Calculated properties

According to r2SCAN, F_{i}^× in Hf2LaNaO6 in Imm2 (supercell size: 30 atoms) has a net spin moment of the cell of 1 μB and a largest spin moment on one atom of 0.512 μB.
According to r2SCAN, V_{La}^× (site 1 of 2) in La5BaS8 in I-4 (supercell size: 28 atoms) (remark: doubtful: the cell, or its vacuum, may be too small for this result) has a density of states within about 0.4 eV of the Fermi level of 0.511 states/eV per atom.
At the HSE06 level, Co_{Ag} in AgScBaS2Se in Cmcm (substitution level 1/6) (remark: doubtful) shows a theoretical widest gap near the Fermi level of 1.189 eV.
At the vdW-DF-C09 level, GaNaAs in C2/m (remark: doubtful: the gap is so narrow that the bands may be crossed or inverted) shows a theoretical band gap of 0.1 eV.
According to PBEsol+D3(BJ), Ag4Cu5 in P3m1 has a density of states within about 0.4 eV of the Fermi level of 0.279 states/eV per atom.
According to r2SCAN, Mg5Ga4Al4 in I4/m has a lattice constant a of 10.87 Å, a lattice constant c of 4.112 Å, a density of 3.474 g/cm³, a mean distance to the nearest neighbour of 2.700 Å and a shortest distance between two atoms of 2.611 Å.
At the r2SCAN level, Gd4Sr3O9 in R3 shows a largest spin moment on one atom of 6.763 μB.
According to AM05, As_{N} (site 6 of 7) in Cr3Ti2Hf2N7 in R3m (14.3% As substitution) has a density of states within about 0.4 eV of the Fermi level of 0.439 states/eV per atom, a spin polarisation near the Fermi level of -7.40 %, a net spin moment of the cell of 4.866 μB and a largest spin moment on one atom of 2.312 μB.